{"formula": "fluorite PtAl2(110) with 8.1 O atoms per nm², deposited at random and annealed", "case": "mean of 2 samples, 148 Å² surface cell", "xc": "PBEsol + spin-orbit coupling + Boltzmann transport", "remark": "the same calculation in r2SCAN missed its lab check on pure metals", "diffuseness 1 - p of electron scattering (share of drift momentum lost, 0 if specular)": 0.852, "added resistivity times thickness per surface of a thick film (averaged over current directions) [μΩ cm nm]": 13.15, "added resistivity times thickness per surface of a thick film (current along [1-10]) [μΩ cm nm]": 13.02, "added resistivity times thickness per surface of a thick film (current along [001]) [μΩ cm nm]": 13.28}